Calculated properties

## ceria (CeO2) (space group Fm-3m), interstitial Al
r²SCAN with HSE06 band edges results
remark: further charges may be stable
PL band width W(300 K) for hole capture by the +2 state: 0.51 eV

## Cr2AlC (space group R3m), (10-11) surface, ending in Cr over Al
r2SCAN results
work function φ: 4.33 eV

## triclinic Ba3Al4O9 (space group P-1), H in an interstitial position (H_i)
DD-RSH-CAM results
transition level ε(+/-) measured from the VBM: 5.09 eV
transition level ε(+/-) measured down from the CBM: 2.38 eV

## orthorhombic La3Pd4Ge4 (space group Immm), (010) surface, La3Pd4Ge4-terminated, with La3Pd4Ge4 beneath
r2SCAN results
work function φ: 3.71 eV